NS2 in Im-3; r2SCAN+D3(BJ); calculated E_gap: 0.28 eV
ordered Sn0.5Ge0.25Si0.25O2 in C2/m; r²SCAN; calculated smallest direct gap: 2.322 eV
MnNb in Pm-3m; SCAN+rVV10; mean atomic volume: 14.0 Å³ per atom
Au4Bi3Pb4Sb in P-43m; r²SCAN (remark: doubtful); N(E) within ~0.4 eV of EF: 0.334 states/eV per atom
Se4Te2Zr3 in P3m1; r2SCAN+D3(BJ); N(E) within ~0.2 eV of EF: 0.154 states/eV per atom
InMgZr2 in P4/mmm, using the Zr2InAl cell parameters; SG4; N(E) within ~0.2 eV of EF: 0.847 states/eV per atom; mean magnitude of the group velocity on the Fermi surface: 3.268 10⁵ m/s
Cu2IrAg in Pmmm; MACE-MPA-0 (machine-learned potential); Hill-averaged shear modulus GH: 42.81 GPa; E_VRH: 115.7 GPa; Voigt-Reuss-Hill Poisson ratio ν_VRH: 0.351; longitudinal acoustic velocity (polycrystalline average): 3.865 km/s; polycrystalline transverse sound velocity: 1.849 km/s; Debye temperature derived from elastic moduli: 255.9 K
ordered Zr0.25Ti0.25Hf0.5O2 in C222; HSE06; calculated smallest direct gap: 4.614 eV